Simulation summary

Crystal	Space group	System	Theory	Result
CaSr<sub>2</sub>As<sub>2</sub>	Ibam	(010) face	r²SCAN+rVV10	valence band maximum below the vacuum level 3.78 eV
TlSe-type thallium indium diselenide	-	(100) face	r²SCAN+rVV10	specific surface energy 0.34 J/m²
chalcopyrite silver gallium selenide	-	(101) face	r²SCAN+rVV10	specific surface energy 0.49 J/m²
Al<sub>2</sub>Mg<sub>2</sub>Se<sub>4</sub>S	P-3m1	-	rev-vdW-DF2	atomic volume 22.7 Å3/atom